At the rev-vdW-DF2 level, AlH(CH3)2* dissociation to Al(CH3)2* + H* on the CoAl(110) surface exposing both Al and Co (remark: it probably has a faster way to split) shows a Al-H distance in the transition state (breaking bond) of 2.33 Å, a magnitude of the transition state's imaginary frequency (rigid slab) of 385 cm-1, a net Bader charge on the adsorbate in the transition state of 0.18 e and a zero-point correction to the forward barrier of -0.05 eV.

At the rev-vdW-DF2 level, the reaction AlH3(N(CH3)3)* → AlH2(N(CH3)3)* + H* on Al-terminated θ-CuAl2(001) precovered with 15.7 Al per nm² (surface cell area 1.46 nm²) shows a Al-H distance in the transition state (breaking bond) of 2.52 Å, a magnitude of the transition state's imaginary frequency (rigid slab) of 246 cm-1 and a zero-point correction to the forward barrier of -0.05 eV.

At the rev-vdW-DF2 level, AlH(CH3)2* dissociation to Al(CH3)2* + H* on the RhAl(110) surface exposing both Al and Rh shows a Al-H distance in the transition state (breaking bond) of 2.67 Å, a magnitude of the transition state's imaginary frequency (rigid slab) of 327 cm-1, a net Bader charge on the adsorbate in the transition state of 0.32 e and a zero-point correction to the forward barrier of -0.05 eV.

At the rev-vdW-DF2 level, the reaction AlH(Cp)* → Al(Cp)* + H* on Al-terminated Al3Ta(110) (remark: the saddle is mainly another motion than the bond's breaking) shows a Al-H distance in the transition state (breaking bond) of 2.67 Å, a magnitude of the transition state's imaginary frequency (rigid slab) of 267 cm-1, a net Bader charge on the adsorbate in the transition state of -0.52 e and a zero-point correction to the forward barrier of -0.03 eV.

According to rev-vdW-DF2, AlH2F* dissociation to AlHF* + H* on the IrAl(110) surface exposing both Al and Ir has a Al-H distance in the transition state (breaking bond) of 2.74 Å, a magnitude of the transition state's imaginary frequency (rigid slab) of 412 cm-1, a net Bader charge on the adsorbate in the transition state of 0.92 e and a zero-point correction to the forward barrier of -0.06 eV.

According to rev-vdW-DF2, AlH(CH3)2* → Al(CH3)2* + H* on Al-precovered Al/Sc-terminated Al3Sc(111) (16.4 Al/nm²) (surface cell area 1.16 nm²) (remark: the barrier may be too high, as the path starts above the reactants' lowest state; counts from the reactant's rearranged layer) has a Al-H distance in the transition state (breaking bond) of 2.86 Å, a magnitude of the transition state's imaginary frequency (rigid slab) of 34 cm-1 and a zero-point correction to the forward barrier of -0.06 eV.

According to rev-vdW-DF2, the reaction AlH2(Me-amd)* → AlH(Me-amd)* + H* on Al/Ni-terminated NiAl(110) (Me-amd: N,N'-dimethylacetamidinate) has a Al-H distance in the transition state (breaking bond) of 2.33 Å, a magnitude of the transition state's imaginary frequency (rigid slab) of 292 cm-1, a net Bader charge on the adsorbate in the transition state of 0.40 e and a zero-point correction to the forward barrier of -0.04 eV.

At the rev-vdW-DF2 level, dissociation of adsorbed AlH(CH3)2Br into adsorbed Al(CH3)2Br and an adsorbed H atom on Al-terminated γ-TiAl(110) (remark: the saddle has no imaginary mode on a rigid slab) shows a Al-H distance in the transition state (breaking bond) of 2.05 Å, a net Bader charge on the adsorbate in the transition state of -1.72 e and a zero-point correction to the forward barrier of 0.00 eV.